Computed values

Formula, Space group, Case, Theory, Result, experiment
monoclinic Zn2HgMgTe4, "Cm, No. 8", -, DFT-PBEsol, bulk modulus K 44 GPa, -
orthorhombic AlZr3, "Pmmn, No. 59", on the lattice of Zr3Sn, DFT-PBEsol, ρ(300 K) 115.1 μΩ cm, unstrained AlZr3 (Pm-3m): resistivity 93 μΩ cm (293 K)